crystal, system, theory, remark, result
a-HfO₂ with a surface OH coverage of 6.7 per nm², "reaction C5H10F3OSi* + H* → C5H11F3OSi at a full inhibitor layer of (dimethylamino)dimethyl(3,3,3-trifluoropropyl)silane (bound by SiMe2(C2H4CF3)(NMe2) + H* → SiC5H10F3* + C2H7N; 1.7 per nm²), 1.19 nm² cell", rev-vdW-DF2//r2SCAN+rVV10, r2SCAN+rVV10 missed its lab check on layers' densities and losses; one patch of a glass that a learned potential made, "activation energy Ea 0.70 eV; heat of reaction at the DFT energy level (ΔE), to adsorbed products 0.65 eV; reaction energy with products at infinite separation 2.02 eV; E_des of the gaseous product 1.37 eV"
TiN(100) (clean surface), "WCl5 adsorbed on a full inhibitor layer of acetic acid (bound by AcOH → C2H3O2* + ½ H2; 5.6 per nm²), less one molecule per cell,, 1.78 nm² cell", optB88-vdW//r2SCAN+rVV10, not checked against measurements, molecular ΔE_ads (negative for binding) -2.57 eV
a-SiO₂ with a surface OH coverage of 4.1 per nm², "reaction CoCp(CO)2 → Co(C5H5)(CO)* + CO (CoCp(CO)2 = dicarbonyl(cyclopentadienyl)cobalt) at a full inhibitor layer of acetic acid (bound by AcOH + OH* → C2H3O2* + H2O; 3.4 per nm²), 1.45 nm² cell", r2SCAN+rVV10, not checked against measurements; one patch of a glass that a learned potential made; the slab has a lower form, adsorbed-product state energy with respect to the isolated reactants 1.76 eV; reaction energy between isolated reactants and isolated products 1.92 eV